Computed values

Al monomer at an A step (square microfacet) on Ag(111) | transition-state theory on r2SCAN+rVV10 (remark: this method missed its lab check on barriers; the adatom is metastable, as it's lower once it enters or rearranges the surface; the prefactor is assumed, and may be tenfold off; only a scale, as the barrier is under 3 kT) | rate per path of descending the step by exchange (25 °C) 1.7e+12 s⁻¹ | rate per path of descending the step by exchange (100 °C) 1.9e+12 s⁻¹ | rate per path of descending the step by exchange (250 °C) 2.1e+12 s⁻¹ | rate per path of descending the step by exchange (400 °C) 2.2e+12 s⁻¹
a single V adatom at a close-packed step of V(110) | transition-state theory on RPBE with PBEsol's prefactor (remark: the same calculation in r2SCAN+rVV10 missed its lab check on barriers; functionals disagree on its spin; the prefactor is assumed, and may be tenfold off) | rate per path of descending the step by exchange (25 °C) 1.3e+07 s⁻¹ | rate per path of descending the step by exchange (100 °C) 1.5e+08 s⁻¹ | rate per path of descending the step by exchange (250 °C) 2.4e+09 s⁻¹ | rate per path of descending the step by exchange (400 °C) 1.1e+10 s⁻¹
stepped Ni(100) surface with a single Zr adatom at a close-packed step | transition-state theory on RPBE (remark: the same calculation in r2SCAN+rVV10 missed its lab check on barriers; the adatom is metastable, as it's lower once it enters or rearranges the surface; the prefactor is assumed, and may be tenfold off) | rate per path of descending the step by exchange (25 °C) 27000 s⁻¹ | rate per path of descending the step by exchange (100 °C) 1e+06 s⁻¹ | rate per path of descending the step by exchange (250 °C) 6.6e+07 s⁻¹ | rate per path of descending the step by exchange (400 °C) 6.7e+08 s⁻¹
a single Ni adatom at a close-packed step of fcc Co(100) | transition-state theory on r2SCAN+rVV10 with RPBE's prefactor (remark: this method missed its lab check on barriers; the prefactor is assumed, and may be tenfold off) | rate per path of descending the step by exchange (25 °C) 110 s⁻¹ | rate per path of descending the step by exchange (100 °C) 14000 s⁻¹ | rate per path of descending the step by exchange (250 °C) 3.4e+06 s⁻¹ | rate per path of descending the step by exchange (400 °C) 7.2e+07 s⁻¹
adsorbed In monomer at a type-B step (triangular microfacet) on Pt(111) | transition-state theory on RPBE with PBEsol's prefactor (remark: the same calculation in r2SCAN+rVV10 missed its lab check on barriers; the program warned about an electronic state; the prefactor is assumed, and may be tenfold off) | rate per path of descending the step by exchange (25 °C) 0.018 s⁻¹ | rate per path of descending the step by exchange (100 °C) 11 s⁻¹ | rate per path of descending the step by exchange (250 °C) 17000 s⁻¹ | rate per path of descending the step by exchange (400 °C) 1e+06 s⁻¹
a single Ru adatom at an A step (with a square microfacet), with Cu in every third site of its edge, of Ru(0001) | transition-state theory on PBEsol (remark: the same calculation in r2SCAN+rVV10 missed its lab check on barriers; a lower route may have been missed; the added element's arrangement is assumed; the prefactor is assumed, and may be tenfold off) | rate per path of descending the step by exchange (25 °C) 3400 s⁻¹ | rate per path of descending the step by exchange (100 °C) 220000 s⁻¹ | rate per path of descending the step by exchange (250 °C) 2.5e+07 s⁻¹ | rate per path of descending the step by exchange (400 °C) 3.5e+08 s⁻¹
a single Ni adatom at a B step (with a triangular microfacet) of Ir(111) | transition-state theory on RPBE with r2SCAN+rVV10's prefactor (remark: the same calculation in r2SCAN+rVV10 missed its lab check on barriers; the prefactor is assumed, and may be tenfold off) | rate per path of descending the step by exchange (25 °C) 0.0011 s⁻¹ | rate per path of descending the step by exchange (100 °C) 1.3 s⁻¹ | rate per path of descending the step by exchange (250 °C) 4600 s⁻¹ | rate per path of descending the step by exchange (400 °C) 420000 s⁻¹
adsorbed Au monomer at a type-B step (triangular microfacet) on Ti(0001) | transition-state theory on RPBE with PBEsol's prefactor (remark: the same calculation in r2SCAN+rVV10 missed its lab check on barriers; the prefactor is assumed, and may be tenfold off) | rate per path of descending the step by exchange (25 °C) 50000 s⁻¹ | rate per path of descending the step by exchange (100 °C) 1.6e+06 s⁻¹ | rate per path of descending the step by exchange (250 °C) 8.3e+07 s⁻¹ | rate per path of descending the step by exchange (400 °C) 7.4e+08 s⁻¹
adsorbed Zr monomer at a type-B step (triangular microfacet) on Cu(111) | transition-state theory on RPBE with r2SCAN+rVV10's prefactor (remark: the same calculation in r2SCAN+rVV10 missed its lab check on barriers; the adatom is metastable, as it's lower once it enters or rearranges the surface; the prefactor is assumed, and may be tenfold off; only a scale, as the barrier is under 3 kT) | rate per path of descending the step by exchange (25 °C) 7.3e+11 s⁻¹ | rate per path of descending the step by exchange (100 °C) 8.8e+11 s⁻¹ | rate per path of descending the step by exchange (250 °C) 1.1e+12 s⁻¹ | rate per path of descending the step by exchange (400 °C) 1.2e+12 s⁻¹
adsorbed Mo monomer at a type-B step (triangular microfacet) on Mg(0001) | transition-state theory on PBEsol with r2SCAN+rVV10's prefactor (remark: the same calculation in r2SCAN+rVV10 missed its lab check on barriers; the adatom is metastable, as it's lower once it enters or rearranges the surface; functionals disagree on its spin; the prefactor is assumed, and may be tenfold off; only a scale, as the barrier is under 3 kT) | rate per path of descending the step by exchange (25 °C) 6.5e+11 s⁻¹ | rate per path of descending the step by exchange (100 °C) 7e+11 s⁻¹ | rate per path of descending the step by exchange (250 °C) 7.8e+11 s⁻¹ | rate per path of descending the step by exchange (400 °C) 8.2e+11 s⁻¹
Ta monomer at an A step (square microfacet) on Rh(111) | transition-state theory on RPBE with PBEsol's prefactor (remark: the same calculation in r2SCAN+rVV10 missed its lab check on barriers; the adatom is metastable, as it's lower once it enters or rearranges the surface; the prefactor is assumed, and may be tenfold off) | rate per path of descending the step by exchange (25 °C) 2.7e+08 s⁻¹ | rate per path of descending the step by exchange (100 °C) 1.7e+09 s⁻¹ | rate per path of descending the step by exchange (250 °C) 1.3e+10 s⁻¹ | rate per path of descending the step by exchange (400 °C) 4.2e+10 s⁻¹
adsorbed In monomer at a type-B step (triangular microfacet) on Au(111) | transition-state theory on r2SCAN+rVV10 (remark: this method missed its lab check on barriers; the prefactor is assumed, and may be tenfold off) | rate per path of descending the step by exchange (25 °C) 9.9e+08 s⁻¹ | rate per path of descending the step by exchange (100 °C) 4.1e+09 s⁻¹ | rate per path of descending the step by exchange (250 °C) 2e+10 s⁻¹ | rate per path of descending the step by exchange (400 °C) 5e+10 s⁻¹
stepped W(110) surface with a single Nb adatom at a close-packed step | transition-state theory on r2SCAN+rVV10 (remark: this method missed its lab check on barriers; the slab's magnetism may be an artefact; the prefactor is assumed, and may be tenfold off) | rate per path of descending the step by exchange (25 °C) 2.9e-13 s⁻¹ | rate per path of descending the step by exchange (100 °C) 2.8e-08 s⁻¹ | rate per path of descending the step by exchange (250 °C) 0.013 s⁻¹ | rate per path of descending the step by exchange (400 °C) 19 s⁻¹
a single Mn adatom at an A step (with a square microfacet) of Pd(111) | transition-state theory on RPBE with PBEsol's prefactor (remark: the same calculation in r2SCAN+rVV10 missed its lab check on barriers; the slab's magnetism may be an artefact; the prefactor is assumed, and may be tenfold off) | rate per path of descending the step by exchange (25 °C) 4.2e+08 s⁻¹ | rate per path of descending the step by exchange (100 °C) 2.4e+09 s⁻¹ | rate per path of descending the step by exchange (250 °C) 1.7e+10 s⁻¹ | rate per path of descending the step by exchange (400 °C) 5.1e+10 s⁻¹
a single Mo adatom at an A step (with a square microfacet) of Os(0001) | transition-state theory on RPBE with r2SCAN+rVV10's prefactor (remark: the same calculation in r2SCAN+rVV10 missed its lab check on barriers; the prefactor is assumed, and may be tenfold off) | rate per path of descending the step by exchange (25 °C) 4.9e-05 s⁻¹ | rate per path of descending the step by exchange (100 °C) 0.12 s⁻¹ | rate per path of descending the step by exchange (250 °C) 830 s⁻¹ | rate per path of descending the step by exchange (400 °C) 110000 s⁻¹
stepped Nb(110) surface with a single Zn adatom at a close-packed step | transition-state theory on r2SCAN+rVV10 with PBEsol's prefactor (remark: this method missed its lab check on barriers; the program warned about an electronic state; the slab's magnetism may be an artefact; the prefactor is assumed, and may be tenfold off) | rate per path of descending the step by exchange (25 °C) 9.3 s⁻¹ | rate per path of descending the step by exchange (100 °C) 1700 s⁻¹ | rate per path of descending the step by exchange (250 °C) 600000 s⁻¹ | rate per path of descending the step by exchange (400 °C) 1.6e+07 s⁻¹